DFT results

r2SCAN+rVV10 gives the reaction B-O + HF → B-F + H-O of one molecule with one B-O bond in borophosphosilicate glass with three B and two P to 14 Si (modelled as Si28B6P4O75) (at one 1.35 Å bond picked for a low transition state, with the attacked B bonded to 3 O, and the leaving O to 1 B and 1 Si at an angle of 155° to the bond, in the product) (remark: the glass is a bond-switching model; other bonds change too; the molecule splits at another bond first) an atoms-in-molecules (AIM) charge on the B undergoing attack of 2.44 e, a QTAIM charge of the leaving O atom of -1.52 e, a Bader charge of the molecule-derived F of -0.84 e and a Bader effective charge of the H atom that undergoes transfer of 0.70 e.
r2SCAN+rVV10 predicts that the reaction B-N + H2 → B-H + H-N of one molecule with one B-N bond in sp²-bonded a-BN (at the saddle point for one 1.48 Å bond chosen for a low-lying saddle, B under attack bound to 3 N, departing N bound to 3 B at 102° and 143° from the bond) (remark: the glass is a bond-switching model; the highest of 3 saddles; the H passes by way of another atom) has an atoms-in-molecules (AIM) charge on the B undergoing attack of 2.24 e, a QTAIM charge of the leaving N atom of -2.24 e, a net atomic charge of the molecule's attacking H from Bader analysis of 0.28 e and a Bader effective charge of the H atom that undergoes transfer of -0.30 e.
r2SCAN+rVV10 gives the reaction B-N + H2O → B-OH + H-N of one molecule with one B-N bond in amorphous SiBCN (hydrogen content 8 at.%, cell composition Si28B24N54C8H10) (at one 1.44 Å bond picked for a low product, with the attacked B bonded to 2 N and 1 C, and the leaving N to 1 H and 2 B at angles of 104° and 114° to the bond, at the transition state) (remark: the glass is a bond-switching model) an atoms-in-molecules (AIM) charge on the B undergoing attack of 2.16 e, a QTAIM charge of the leaving N atom of -1.86 e, a Bader charge of the molecule-derived O of -1.36 e and a Bader effective charge of the H atom that undergoes transfer of 0.58 e.